We ran r2SCAN+rVV10 on body-centered tetragonal In (101) on tetragonal BaSrTi₂O₆ (110) [perovskite (100)] (remark: this method failed a lab check: work of separation) and found that its work of separation is 0.671 J/m².

When Fm-3m SrO(100) on I4/mmm BaO2(001) is calculated with r2SCAN+rVV10, the work of separation is 1.16 J/m², the shortest distance across is 2.37 Å and the interface dipole is -0.657 eV.

When cubic TiN (100) on tetragonal HfO₂ (100) is calculated with r2SCAN+rVV10 (remark: this method failed a lab check: work of separation), the work of separation is 1.46 J/m².

When cubic MgS (100) on orthorhombic BiVO₄ (010) is calculated with r2SCAN+rVV10, the work of separation is 1.02 J/m², the shortest distance across is 2.10 Å and the interface dipole is -0.0781 eV.